clean (110) surface of molybdenum, reaction MoOCl4 → MoCl4* + O* at a full inhibitor layer of 3-hexyne (bound by hexyne → C6H9* + ½ H2; 3.3 per nm²), 1.54 nm² surface unit cell, gas-phase pressure of 10 Pa; transition-state theory on optB88-vdW//r²SCAN+rVV10 (remark: not checked against measurements; from a constrained structure, not a true saddle; with estimated vibrations); common logarithm of the rate coefficient for the reverse process (per second) at 400 °C: 10.2
clean TiN(100) surface, reaction [C4H9S]* + ZrCl4 → Cl* + [C4H9S]ZrCl3 at a full inhibitor layer of butanethiol (bound by BuSH → C4H9S* + ½ H2; 5.6 per nm²), 1.78 nm² surface unit cell, gas-phase pressure of 10 Pa; transition-state theory on rev-vdW-DF2//r²SCAN+rVV10 (remark: not checked against measurements; from a constrained structure, not a true saddle; in the adsorbed product the ligand only bridges to the surface; other bonds change too; the reference layer relaxed to a lower form; the top may be a constrained point on the way into the layer; with estimated vibrations); common logarithm of the rate coefficient for the reverse process (per second) at 250 °C: -3.1
clean (111) surface of copper, reaction CH3O3S* → CH3O2S* + O* at a full inhibitor layer of methanesulfonic acid (bound by MeSO3H → CH3SO3* + ½ H2; 5.4 per nm²), in-plane cell area 1.48 nm²; transition-state theory on optB88-vdW//r²SCAN+rVV10 (remark: r2SCAN+rVV10 missed its lab check on layers' densities and losses; other bonds change too; the products may lie far above their lowest places); common logarithm of the rate coefficient for the reverse process (per second) at 250 °C: 5.9
clean (110) surface of tungsten, reaction C4H9* + H2O → C4H10 + OH* at a full inhibitor layer of butanethiol (bound by BuSH → C4H9* + S* + ½ H2; 2.7 per nm²), 1.48 nm² surface unit cell, gas-phase pressure of 10 Pa; transition-state theory on optB88-vdW//r²SCAN+rVV10 (remark: r2SCAN+rVV10 missed its lab check on layers' densities and losses); common logarithm of the rate coefficient for the reverse process (per second) at 250 °C: -2.1; Arrhenius activation energy for desorption of the gaseous product at 250 °C: 0.49 eV; log10 k_des (k_des in s⁻¹) for the gaseous product at 250 °C: 11.3; log10 γ (γ = reaction probability per collision) at 250 °C: -6.6
clean a-HfO2 surface, reaction Hf(NMe2)4 → Hf(NMe2)3* + NMe2* (Hf(NMe2)4 = tetrakis(dimethylamido)hafnium), 1.19 nm² surface unit cell, gas-phase pressure of 10 Pa; transition-state theory on rev-vdW-DF2//r²SCAN+rVV10 (remark: this method missed its lab check on sticking probabilities; one patch of a glass that a learned potential made; other bonds change too); common logarithm of the rate coefficient for the reverse process (per second) at 250 °C: 2.9; log10 γ (γ = reaction probability per collision) at 250 °C: 0.0
amorphous WO3 slab with a surface OH density of 4.1 per nm², modeling the native oxide on tungsten, reaction [C4H12NSi]H* + MoCl5 → [C4H12NSi]MoCl4* + HCl at a full inhibitor layer of bis(dimethylamino)dimethylsilane (bound by SiMe2(NMe2)2 + 2 H* → SiC4H13N* + C2H7N; 2.0 per nm²), 1.46 nm² surface unit cell, gas-phase pressure of 10 Pa; transition-state theory on rev-vdW-DF2//r²SCAN+rVV10 (remark: not checked against measurements; a product has no bond to the surface, and might desorb; one patch of a glass that a learned potential made; other bonds change too; the reference layer relaxed to a lower form; with estimated vibrations); common logarithm of the rate coefficient for the reverse process (per second) at 400 °C: 6.6; Arrhenius activation energy for desorption of the gaseous product at 400 °C: 0.45 eV; log10 k_des (k_des in s⁻¹) for the gaseous product at 400 °C: 11.4
a-Al2O3 with a surface OH coverage of 7.2 per nm², reaction O-H* + InMe3 → O-InMe2* + CH4 (InMe3 = trimethylindium), 1.11 nm² surface unit cell, gas-phase pressure of 10 Pa; transition-state theory on ωB97M-V//r²SCAN+rVV10 (remark: r2SCAN+rVV10 missed its lab check on sticking probabilities; one patch of a glass that a learned potential made; the slab has a lower form; with estimated vibrations); common logarithm of the rate coefficient for the reverse process (per second) at 250 °C: -4.0; log10 γ (γ = reaction probability per collision) at 250 °C: 0.0
clean (0001) surface of ruthenium, reaction MoCl5 → MoCl4* + Cl* at a full inhibitor layer of trimethoxy(propyl)silane (bound by Si(nPr)(OMe)3 → SiC6H15O3* + ½ H2; 1.9 per nm²), less one molecule per cell,, 1.57 nm² surface unit cell, gas-phase pressure of 10 Pa; transition-state theory on optB88-vdW//r²SCAN+rVV10 (remark: not checked against measurements; other bonds change too; with estimated vibrations); common logarithm of the rate coefficient for the reverse process (per second) at 400 °C: 8.0
OH-covered Cu2O(100) (5.6 bridging OH per nm²), a model for native Cu oxide, reaction O-H* + MoCl5 → O-MoCl4* + HCl, 1.43 nm² surface unit cell, gas-phase pressure of 10 Pa; transition-state theory on rev-vdW-DF2//r²SCAN+rVV10 (remark: this method missed its lab check on sticking probabilities; a lower path may exist); common logarithm of the rate coefficient for the reverse process (per second) at 250 °C: 8.0; log10 γ (γ = reaction probability per collision) at 250 °C: 0.0
amorphous SiO2 with 4.1 OH per nm², reaction C5H13O2Si* + H2 → C5H14O2Si + H* at a full inhibitor layer of trimethoxy(propyl)silane (bound by Si(nPr)(OMe)3 + H* → SiC5H13O2* + CH4O; 2.8 per nm²), 1.45 nm² cell, gas at 10 Pa; transition-state theory on rev-vdW-DF2//r²SCAN+rVV10 (remark: r2SCAN+rVV10 missed its lab check on layers' densities and losses; one patch of a glass that a learned potential made; the slab has a lower form); common logarithm of the rate coefficient for the reverse process (per second) at 250 °C: 3.6; log10 γ (γ = reaction probability per collision) at 250 °C: -27.8
bare C54-TiSi2(001), reaction MoO2Cl2 → MoO2Cl* + Cl* at a full inhibitor layer of aniline (bound by aniline → C6H6N* + H*; 4.5 per nm²), 1.57 nm² cell, gas at 10 Pa; transition-state theory on r²SCAN+rVV10 (remark: not checked against measurements; from a constrained structure, not a true saddle; other bonds change too; the slab has a lower form; the top may be a constrained point on the way into the layer; with estimated vibrations); common logarithm of the rate coefficient for the reverse process (per second) at 400 °C: 3.1
a-Si3N4 with 4.3 NH2/nm² and 4.3 NH/nm², reaction aniline → NHPh* + H* (by N-H scission, opening one of the surface's Si-N bonds), 1.16 nm² surface unit cell, gas-phase pressure of 10 Pa; transition-state theory on optB88-vdW//r²SCAN+rVV10 (remark: r2SCAN+rVV10 missed its lab check on sticking probabilities; its edge-sharing tetrahedra may be unusually reactive; one patch of a glass that a learned potential made; the slab has a lower form); common logarithm of the rate coefficient for the reverse process (per second) at 250 °C: 0.1
a-TiO2 with a surface OH coverage of 4.1 per nm², reaction O-H* + RuO4 → O-RuO3(OH)*, 1.46 nm² surface unit cell, gas-phase pressure of 10 Pa; transition-state theory on ωB97M-V//r²SCAN+rVV10 (remark: r2SCAN+rVV10 missed its lab check on sticking probabilities; its electronic state is in doubt; one patch of a glass that a learned potential made); common logarithm of the rate coefficient for the reverse process (per second) at 250 °C: 7.8
clean (0001) surface of cobalt, reaction Hf(NMe2)4 → C8H23HfN4* + H* (by C-H scission; Hf(NMe2)4 = tetrakis(dimethylamido)hafnium) at a full inhibitor layer of 3-hexyne (bound by hexyne → C6H9* + ½ H2; 3.4 per nm²), 1.47 nm² surface unit cell, gas-phase pressure of 10 Pa; transition-state theory on rev-vdW-DF2//r²SCAN+rVV10 (remark: not checked against measurements; a higher saddle may lie on the way; a product has no bond to the surface, and might desorb; with estimated vibrations); common logarithm of the rate coefficient for the reverse process (per second) at 250 °C: 2.5